Calculated properties

Calculations on tetragonal (P42/nmc) HfO2 with Ce on 25% of the cation sites (stress-free, one quasi-random Hf24Ce8O64 cell) with r2SCAN+rVV10 (remark: the tetragonal cell is distorted, and is tetragonal only on average; the cell is held, and may deform if free) yield an effective polar-mode frequency of 166 cm⁻¹.